Calculated properties

DFT (r2SCAN) gives TaZn3Ga3 in R-3m a B_0 of 110 GPa. r²SCAN+rVV10 shifted to the HSE06 gap gives monoclinic K2LaPuSe4 in P2/m, No. 10 a n(0) of 2.22, an ε_∞ of 4.91, a refractive index at 589 nm of 2.37, a Δn (long-wavelength limit) of 0.190, a double refraction for 589 nm light of 0.321 and a direct optical absorption onset E_onset at 1 μm⁻¹ of 2.41 eV.